Cs4CdHgTe4 in I222 by r2SCAN (remark: doubtful) => reciprocal of the direction-averaged inverse hole effective mass 1.386 m₀
Hf2SnS6 in P-31m, two-dimensional crystal, 1L by optB88-vdW => reciprocal of the direction-averaged inverse hole effective mass 0.309 m₀
CdSbO2F in P21/m by r2SCAN+D3(BJ) => reciprocal of the direction-averaged inverse hole effective mass 0.871 m₀
ZrO2 in Pbcn by PBEsol => reciprocal of the direction-averaged inverse hole effective mass 1.994 m₀, G_VRH 48.93 GPa, modulus of elasticity (Hill average) 128.3 GPa, Hill-averaged Poisson ratio 0.311, polycrystalline longitudinal sound velocity 5.659 km/s, transverse acoustic velocity v_T in polycrystalline form 2.963 km/s [expt.: ZrO2 (baddeleyite, P21/c): shear modulus = 97 GPa; ZrO2 (phase not stated): Young's modulus = 205 GPa (298 K, typical structural ceramic), Poisson's ratio = 0.3 (engineering ceramic), longitudinal speed of sound = 7020 m/s, or 7.02 km/s (ceramic, sample density 5.70 g/cm3), transverse speed of sound = 3660 m/s (ceramic, sample density 5.70 g/cm3)]
Y2CI2 in R-3m by LDA => reciprocal of the direction-averaged inverse hole effective mass 0.419 m₀
RbNbCl6 in R-3 by sX-LDA (remark: doubtful) => reciprocal of the direction-averaged inverse hole effective mass 2.418 m₀
Ba6Au3AsP2 in Immm by AM05 (remark: doubtful) => reciprocal of the direction-averaged inverse hole effective mass 0.373 m₀
InGa2Al3SbP5 in R3 by r2SCAN => reciprocal of the direction-averaged inverse hole effective mass 0.424 m₀, enthalpy of mixing ΔH_mix from the R3 end members InGa2Al3Sb6 and InGa2Al3P6 35.87 meV per atom